| Formula | Space group | Case | Method | Remark | Theoretical band gap [eV] |
|---|---|---|---|---|---|
| SrAlGeH | #156 | +1% isotropic strain within the (10-10) plane | HSE06@PBE | - | 1.17 |
| KNaSrCaI6 | R3 | - | rMS-RPBEl | - | 4.90 |
| ordered CdSe0.5Te0.5 | #156 | - | evGW0@r²SCAN | - | 1.25 |
| Hf2In2C | #166 | +1.5% isotropic strain within the (0001) plane | HSE12s | - | 0.00 |
| Nb4Ni3Rh5 | #6 | - | r²SCAN | - | 0.00 |
| Ti2BiAs | #166 | fixed Zr2BiAs cell | HSE06 | - | 0.00 |
| W4CuAgGa2 | #6 | -1.5% isotropic strain within the (001) plane | HSE06 | - | 0.00 |
| HfRhPb | #62 | - | HISS | - | 0.00 |
| SrCd2YTe4 | #10 | - | HSE06 | - | 0.00 |
| CaWO4 | I41/a | -3% uniaxial strain along [001] | GW (G0W0@PBE) | - | 5.98 |
| In5AlAs4Sb2 | #25 | shear strain of +1.8% between the [010] and [100] directions | M11 | - | 4.35 |
| C5H5ClIN | #11 | -2.25% uniaxial deformation along [001], cell otherwise fixed | evGW0@PBEsol | - | 4.82 |
| Pb4Zn4Se2Te3S3 | Pm | - | HSE06 | doubtful: the cells may differ in a second way, such as a distortion that only some of them made, so their differences needn't come from the stated change | 0.76 |
| NaInSe2 | #166 | - | GW (G0W0@PBE) | - | 1.88 |
| C15 ZrFe2 | #227 | - | AM05 | - | 0.00 |
| BiSb3S3 | R-3m | - | r²SCAN+rVV10 | - | 0.00 |